amorphous In-Zn-O with In:Zn = 1:1, O atom (bonded to 2 In and 2 Zn; 2.39 Å from the defect) at an O vacancy holding one H (charge +1; as H on metal; the missing O was bonded to 3 In and 1 Zn; nearest metals In at 2.0 Å, In at 2.3 Å, In at 2.5 Å, Zn at 2.6 Å and Zn at 2.6 Å)
functional: r²SCAN
remark: not checked against measurements; a learned potential made the glass; without the cell's charged background, about 0.2 eV higher per unit of positive charge; with the core hole its sign may differ
initial-state O 1s binding energy relative to the average for oxygen in the defect-free film: 0.37 eV
initial-state chemical shift of the O 1s XPS binding energy from the same atom's defect-free value: 0.20 eV

amorphous-phase InGaZnO4, O atom (bonded to 1 In, 1 Ga and 1 Zn; 3.51 Å from the defect) at an O vacancy holding one H (charge -1; as H on metal; the missing O was bonded to 3 In; nearest metals In at 1.9 Å, In at 2.0 Å, In at 2.2 Å, Zn at 3.0 Å and In at 3.1 Å)
functional: r²SCAN
remark: not checked against measurements; a learned potential made the glass; it may ionize in a larger cell; metals trap two of the electrons, and in HSE06 such forms are almost never as stable as charge +1; without the cell's charged background, about 0.2 eV higher per unit of positive charge; with the core hole its sign may differ
initial-state O 1s binding energy relative to the average for oxygen in the defect-free film: -0.36 eV
initial-state chemical shift of the O 1s XPS binding energy from the same atom's defect-free value: 0.12 eV

amorphous In-Zn oxide (In:Zn = 1:3), O atom (neighbours Zn at 2.01 Å (which has 3 O), Zn at 2.07 Å (4 O), Zn at 2.15 Å (4 O), In at 2.16 Å (5 O); 1.75 Å from the defect) at an O vacancy holding one H (charge +1; as H on metal; the missing O was bonded to 1 In and 3 Zn; nearest metals Zn at 1.7 Å, In at 2.1 Å, Zn at 2.2 Å, Zn at 2.5 Å and Zn at 3.1 Å)
functional: r²SCAN
remark: not checked against measurements; a learned potential made the glass; without the cell's charged background, about 0.2 eV higher per unit of positive charge; with the core hole its sign may differ
initial-state O 1s binding energy relative to the average for oxygen in the defect-free film: 0.51 eV
initial-state chemical shift of the O 1s XPS binding energy from the same atom's defect-free value: 0.57 eV

In-Ga-Zn oxide (amorphous, 2:2:1 metal atomic ratio), O atom (bonded to 2 Ga and 1 Zn; 2.89 Å from the defect) at interstitial H (charge -1; as a hydroxyl; nearest metals Ga at 2.3 Å, In at 2.7 Å, Ga at 2.9 Å, In at 2.9 Å and Ga at 2.9 Å)
functional: r²SCAN
remark: not checked against measurements; a learned potential made the glass; metals trap two of the electrons, and in HSE06 such forms are almost never as stable as charge +1; without the cell's charged background, about 0.2 eV higher per unit of positive charge; with the core hole its sign may differ
initial-state O 1s binding energy relative to the average for oxygen in the defect-free film: 0.55 eV
initial-state chemical shift of the O 1s XPS binding energy from the same atom's defect-free value: 0.06 eV

In-Ga-Zn oxide (amorphous, 3:1:2 metal atomic ratio), O atom (bonded to 2 In and 1 Ga; 3.69 Å from the defect) at an O vacancy (charge +2; the missing O was bonded to 2 In and 2 Zn; nearest metals Zn at 2.1 Å, In at 2.4 Å, In at 2.5 Å, Zn at 2.5 Å and In at 3.2 Å)
functional: r²SCAN
remark: not checked against measurements; a learned potential made the glass; without the cell's charged background, about 0.2 eV higher per unit of positive charge; with the core hole its sign may differ
initial-state O 1s binding energy relative to the average for oxygen in the defect-free film: -0.06 eV
initial-state chemical shift of the O 1s XPS binding energy from the same atom's defect-free value: 0.21 eV

In-Ga-Zn oxide (amorphous, 1:1:4 metal atomic ratio), O atom (bonded to 1 Ga and 3 Zn; 3.18 Å from the defect) at an O vacancy holding one H (charge +1; as H on metal; the missing O was bonded to 1 In, 1 Ga and 2 Zn; nearest metals Ga at 1.9 Å, Zn at 2.0 Å, In at 2.5 Å, Zn at 2.6 Å and Zn at 3.3 Å)
functional: r²SCAN
remark: not checked against measurements; a learned potential made the glass; without the cell's charged background, about 0.2 eV higher per unit of positive charge; with the core hole its sign may differ
initial-state O 1s binding energy relative to the average for oxygen in the defect-free film: 0.80 eV
initial-state chemical shift of the O 1s XPS binding energy from the same atom's defect-free value: 0.12 eV

amorphous Ga-Zn oxide (Ga:Zn = 2:1), O atom (bonded to 2 Ga and 1 Zn; 3.89 Å from the defect) at an O vacancy (charge +2; the missing O was bonded to 3 Ga; nearest metals Ga at 2.2 Å, Ga at 2.2 Å, Ga at 2.8 Å, Ga at 3.3 Å and Zn at 3.4 Å)
functional: r²SCAN
remark: not checked against measurements; a learned potential made the glass; includes a lasting rearrangement of the glass; without the cell's charged background, about 0.2 eV higher per unit of positive charge; with the core hole its sign may differ
initial-state O 1s binding energy relative to the average for oxygen in the defect-free film: 0.14 eV
initial-state chemical shift of the O 1s XPS binding energy from the same atom's defect-free value: 0.02 eV

In-Ga-Zn oxide (amorphous, 2:1:1 metal atomic ratio), O atom (bonded to 1 In, 1 Ga and 1 Zn; to 2 In and 1 Ga without the defect; 3.81 Å from the defect) at an O vacancy holding one H (charge -1; as H on metal; the missing O was bonded to 3 In and 1 Zn; nearest metals Zn at 1.8 Å, In at 2.2 Å, In at 2.7 Å, In at 2.8 Å and In at 3.4 Å)
functional: r²SCAN
remark: not checked against measurements; a learned potential made the glass; it may ionize in a larger cell; metals trap two of the electrons, and in HSE06 such forms are almost never as stable as charge +1; without the cell's charged background, about 0.2 eV higher per unit of positive charge; with the core hole its sign may differ
initial-state O 1s binding energy relative to the average for oxygen in the defect-free film: -0.52 eV
initial-state chemical shift of the O 1s XPS binding energy from the same atom's defect-free value: -0.53 eV

In-Ga-Zn oxide (amorphous, 5:1:3 metal atomic ratio), O atom (bonded to 3 In and 1 Zn; 3.60 Å from the defect) at interstitial H (charge -1; as a hydroxyl; nearest metals Zn at 2.6 Å, In at 2.6 Å, Zn at 3.0 Å, In at 3.0 Å and In at 3.2 Å)
functional: r²SCAN
remark: not checked against measurements; a learned potential made the glass; it may ionize in a larger cell; metals trap two of the electrons, and in HSE06 such forms are almost never as stable as charge +1; includes a lasting rearrangement of the glass; without the cell's charged background, about 0.2 eV higher per unit of positive charge; with the core hole its sign may differ
initial-state O 1s binding energy relative to the average for oxygen in the defect-free film: -0.21 eV
initial-state chemical shift of the O 1s XPS binding energy from the same atom's defect-free value: -0.15 eV

amorphous In-Ga-Zn oxide (In:Ga:Zn = 4:2:3), O atom (bonded to 2 Ga and 1 Zn; 2.85 Å from the defect) at an O vacancy holding one H (charge -1; as H on metal; the missing O was bonded to 2 In and 1 Ga; nearest metals In at 1.9 Å, In at 2.1 Å, Ga at 2.9 Å, In at 3.1 Å and Ga at 3.2 Å)
functional: r²SCAN
remark: not checked against measurements; a learned potential made the glass; it may ionize in a larger cell; metals trap two of the electrons, and in HSE06 such forms are almost never as stable as charge +1; includes a lasting rearrangement of the glass; without the cell's charged background, about 0.2 eV higher per unit of positive charge; with the core hole its sign may differ
initial-state O 1s binding energy relative to the average for oxygen in the defect-free film: -0.29 eV
initial-state chemical shift of the O 1s XPS binding energy from the same atom's defect-free value: -0.17 eV

amorphous Ga-Zn oxide (Ga:Zn = 1:1), O atom (bonded to 2 Ga and 1 Zn; 2.93 Å from the defect) at an O vacancy holding one H (charge -1; as H on metal; the missing O was bonded to 2 Ga and 1 Zn; nearest metals Ga at 1.9 Å, Zn at 1.9 Å, Ga at 2.4 Å, Zn at 3.2 Å and Ga at 3.3 Å)
functional: r²SCAN
remark: not checked against measurements; a learned potential made the glass; metals trap two of the electrons, and in HSE06 such forms are almost never as stable as charge +1; without the cell's charged background, about 0.2 eV higher per unit of positive charge; with the core hole its sign may differ
initial-state O 1s binding energy relative to the average for oxygen in the defect-free film: 0.27 eV
initial-state chemical shift of the O 1s XPS binding energy from the same atom's defect-free value: -0.28 eV

In-Ga-Zn oxide (amorphous, 10:1:1 metal atomic ratio), O atom (bonded to 3 In; 3.38 Å from the defect) at an O vacancy (charge +2; the missing O was bonded to 4 In; nearest metals In at 2.1 Å, In at 2.4 Å, In at 2.6 Å, In at 2.6 Å and Zn at 3.4 Å)
functional: r²SCAN
remark: not checked against measurements; a learned potential made the glass; without the cell's charged background, about 0.2 eV higher per unit of positive charge; with the core hole its sign may differ
initial-state O 1s binding energy relative to the average for oxygen in the defect-free film: -0.27 eV
initial-state chemical shift of the O 1s XPS binding energy from the same atom's defect-free value: 0.07 eV

amorphous In-Ga-O with In:Ga = 3:1, O atom (bonded to 4 In; 3.44 Å from the defect) at an O vacancy (charge 0; the missing O was bonded to 3 In; nearest metals In at 1.8 Å, In at 2.2 Å, In at 2.3 Å, In at 2.8 Å and Ga at 3.8 Å)
functional: r²SCAN
remark: not checked against measurements; a learned potential made the glass; with the core hole its sign may differ
initial-state O 1s binding energy relative to the average for oxygen in the defect-free film: 0.32 eV
initial-state chemical shift of the O 1s XPS binding energy from the same atom's defect-free value: -0.09 eV

amorphous In-Ga-Zn oxide (In:Ga:Zn = 2:1:2), O atom (bonded to 1 In and 3 Zn; 3.93 Å from the defect) at interstitial H (charge +1; as a hydroxyl; nearest metals Zn at 2.5 Å, Zn at 2.5 Å, Zn at 2.5 Å, In at 2.6 Å and In at 2.7 Å)
functional: r²SCAN
remark: not checked against measurements; a learned potential made the glass; the structure isn't a minimum in HSE06; without the cell's charged background, about 0.2 eV higher per unit of positive charge; with the core hole its sign may differ
initial-state O 1s binding energy relative to the average for oxygen in the defect-free film: -0.22 eV
initial-state chemical shift of the O 1s XPS binding energy from the same atom's defect-free value: -0.12 eV

amorphous-phase Ga2O3, O atom (bonded to 3 Ga; 3.95 Å from the defect) at interstitial H (charge -1; as a hydroxyl; nearest metals Ga at 2.4 Å, Ga at 2.7 Å, Ga at 2.8 Å, Ga at 2.9 Å and Ga at 3.1 Å)
functional: r²SCAN
remark: not checked against measurements; a learned potential made the glass; metals trap two of the electrons, and in HSE06 such forms are almost never as stable as charge +1; without the cell's charged background, about 0.2 eV higher per unit of positive charge; with the core hole its sign may differ
initial-state O 1s binding energy relative to the average for oxygen in the defect-free film: 0.07 eV
initial-state chemical shift of the O 1s XPS binding energy from the same atom's defect-free value: 0.09 eV

In-Ga-Zn oxide (amorphous, 3:2:1 metal atomic ratio), O atom (bonded to 2 In and 1 Ga; 3.77 Å from the defect) at interstitial H (charge +1; as a hydroxyl; nearest metals In at 2.4 Å, In at 2.6 Å, Ga at 2.6 Å, Ga at 2.6 Å and Zn at 2.7 Å)
functional: r²SCAN
remark: not checked against measurements; a learned potential made the glass; without the cell's charged background, about 0.2 eV higher per unit of positive charge; with the core hole its sign may differ
initial-state O 1s binding energy relative to the average for oxygen in the defect-free film: 0.16 eV
initial-state chemical shift of the O 1s XPS binding energy from the same atom's defect-free value: 0.02 eV

In-Ga-Zn oxide (amorphous, 3:1:1 metal atomic ratio), O atom (bonded to 3 In and 1 Zn; 3.51 Å from the defect) at interstitial H (charge +1; as a hydroxyl; nearest metals In at 2.4 Å, In at 2.5 Å, In at 2.6 Å, Ga at 3.1 Å and In at 3.1 Å)
functional: r²SCAN
remark: not checked against measurements; a learned potential made the glass; without the cell's charged background, about 0.2 eV higher per unit of positive charge; with the core hole its sign may differ
initial-state O 1s binding energy relative to the average for oxygen in the defect-free film: 0.49 eV
initial-state chemical shift of the O 1s XPS binding energy from the same atom's defect-free value: 0.03 eV

amorphous In-Ga-O with In:Ga = 1:1, O atom (bonded to 3 In and 1 Ga; 3.41 Å from the defect) at interstitial H (charge -1; as a hydroxyl; nearest metals In at 2.7 Å, In at 2.7 Å, Ga at 2.9 Å, In at 3.0 Å and In at 3.0 Å)
functional: r²SCAN
remark: not checked against measurements; a learned potential made the glass; metals trap two of the electrons, and in HSE06 such forms are almost never as stable as charge +1; without the cell's charged background, about 0.2 eV higher per unit of positive charge; with the core hole its sign may differ
initial-state O 1s binding energy relative to the average for oxygen in the defect-free film: 0.61 eV
initial-state chemical shift of the O 1s XPS binding energy from the same atom's defect-free value: -0.03 eV

In-Ga-Zn oxide (amorphous, 1:3:6 metal atomic ratio), O atom (bonded to 1 Ga and 3 Zn; 2.54 Å from the defect) at interstitial H (charge +1; as a hydroxyl; nearest metals Ga at 2.4 Å, Zn at 2.4 Å, Zn at 2.6 Å, Ga at 3.2 Å and Zn at 3.4 Å)
functional: r²SCAN
remark: not checked against measurements; a learned potential made the glass; without the cell's charged background, about 0.2 eV higher per unit of positive charge; with the core hole its sign may differ
initial-state O 1s binding energy relative to the average for oxygen in the defect-free film: 0.15 eV
initial-state chemical shift of the O 1s XPS binding energy from the same atom's defect-free value: 0.01 eV

In-Ga-Zn oxide (amorphous, 4:1:1 metal atomic ratio), O atom (bonded to 3 In; 2.81 Å from the defect) at an O vacancy (charge 0; the missing O was bonded to 3 In; nearest metals In at 1.5 Å, In at 1.9 Å, In at 2.9 Å, In at 3.5 Å and In at 3.7 Å)
functional: r²SCAN
remark: not checked against measurements; a learned potential made the glass; the structure isn't a minimum in HSE06; with the core hole its sign may differ
initial-state O 1s binding energy relative to the average for oxygen in the defect-free film: -0.36 eV
initial-state chemical shift of the O 1s XPS binding energy from the same atom's defect-free value: -0.01 eV

In-Ga-Zn oxide (amorphous, 1:3:2 metal atomic ratio), O atom (bonded to 1 In and 2 Ga; 3.96 Å from the defect) at an O vacancy holding one H (charge +1; as H on metal; the missing O was bonded to 3 Ga; nearest metals Ga at 1.7 Å, Ga at 1.9 Å, Ga at 2.0 Å, Zn at 3.5 Å and Zn at 3.5 Å)
functional: r²SCAN
remark: not checked against measurements; a learned potential made the glass; without the cell's charged background, about 0.2 eV higher per unit of positive charge; with the core hole its sign may differ
initial-state O 1s binding energy relative to the average for oxygen in the defect-free film: 0.34 eV
initial-state chemical shift of the O 1s XPS binding energy from the same atom's defect-free value: 0.06 eV

amorphous Ga-Zn-O with Ga:Zn = 1:5, O atom (bonded to 1 Ga and 3 Zn; 3.69 Å from the defect) at an O vacancy holding one H (charge +1; as H on metal; the missing O was bonded to 4 Zn; nearest metals Zn at 1.8 Å, Zn at 1.9 Å, Zn at 1.9 Å, Zn at 2.7 Å and Ga at 3.8 Å)
functional: r²SCAN
remark: not checked against measurements; a learned potential made the glass; without the cell's charged background, about 0.2 eV higher per unit of positive charge; with the core hole its sign may differ
initial-state O 1s binding energy relative to the average for oxygen in the defect-free film: 0.45 eV
initial-state chemical shift of the O 1s XPS binding energy from the same atom's defect-free value: -0.02 eV

In-Ga-Zn oxide (amorphous, 1:1:2 metal atomic ratio), O atom (bonded to 1 Ga and 3 Zn; 2.90 Å from the defect) at an O vacancy (charge +2; the missing O was bonded to 1 In, 1 Ga and 2 Zn; nearest metals Zn at 1.7 Å, In at 2.3 Å, Ga at 2.5 Å, Zn at 3.1 Å and Zn at 3.3 Å)
functional: r²SCAN
remark: not checked against measurements; a learned potential made the glass; includes a lasting rearrangement of the glass; without the cell's charged background, about 0.2 eV higher per unit of positive charge; with the core hole its sign may differ
initial-state O 1s binding energy relative to the average for oxygen in the defect-free film: -0.17 eV
initial-state chemical shift of the O 1s XPS binding energy from the same atom's defect-free value: -0.08 eV

amorphous-phase In2O3, O atom (bonded to 4 In; 3.53 Å from the defect) at interstitial H (charge +1; as a hydroxyl; nearest metals In at 2.5 Å, In at 2.5 Å, In at 2.7 Å, In at 2.8 Å and In at 2.9 Å)
functional: r²SCAN
remark: not checked against measurements; a learned potential made the glass; without the cell's charged background, about 0.2 eV higher per unit of positive charge; with the core hole its sign may differ
initial-state O 1s binding energy relative to the average for oxygen in the defect-free film: 0.17 eV
initial-state chemical shift of the O 1s XPS binding energy from the same atom's defect-free value: 0.16 eV